We ran GGA-PBEsol on Cr5Ir (space group P4/mmm) and found that its net magnetic moment is 0.11 μB per atom.
When tetragonal Ti3PtAu2 (space group P4/mmm) is calculated with WC, the net magnetic moment is 0.13 μB per atom.
When MgZnPbMnO6 (space group R3) is calculated with HSE, the net magnetic moment is 0.30 μB per atom.
We ran mBJ on nickel(II) orthosilicate spinel (-1% [111] uniaxial strain) and found that its net magnetic moment is 0.57 μB per atom.
We ran GGA-PBEsol on tetragonal SrMnAs (space group P4/nmm) (at 4.5 GPa) and found that its net magnetic moment is 0.65 μB per atom.
When Ge2MnReO6 (space group Fm-3m) is calculated with r2SCAN-L (remark: doubtful), the net magnetic moment is 0.10 μB per atom.
When Mg2CuHg3O6 (space group C2/m) is calculated with PBEsol+U, the net magnetic moment is 0.08 μB per atom.
When trigonal Ba3FeSn2O9 (space group P-3m1) (+0.8% [11-20] uniaxial strain) is calculated with r²SCAN, the net magnetic moment is 0.27 μB per atom.
We ran r²SCAN on rhombohedral KSmO2 (space group R-3m) ([11-20] axis strained by +2.25%, remaining dimensions unchanged) and found that its net magnetic moment is 1.25 μB per atom.
When Fe2Mn3Pd4 (space group C2/m) is calculated with HSE (remark: not the ground state), the net magnetic moment is 2.24 μB per atom.
When trigonal Ba3NbFe2S9 (space group P-3m1) is calculated with HSE, the net magnetic moment is 0.69 μB per atom.
When CsCl-type cobalt monosilicide (+0.5% [111] uniaxial strain) is calculated with PBEsol+SOC, the net magnetic moment is 0.24 μB per atom.
We ran r²SCAN on monoclinic WTiV2O8 (space group Cm) and found that its net magnetic moment is 0.33 μB per atom.
When Ni2CoSn (space group F-43m) is calculated with HSE, the net magnetic moment is 0.69 μB per atom.
When orthorhombic VCo4Ga3 (space group Cmcm) (at 5 GPa) is calculated with r²SCAN, the net magnetic moment is 0.26 μB per atom.
We ran GGA-PBEsol on hexagonal V5Ge3 (space group P6_3/mcm) (+3% biaxial strain in (0001), no Poisson relaxation) and found that its net magnetic moment is 0.19 μB per atom.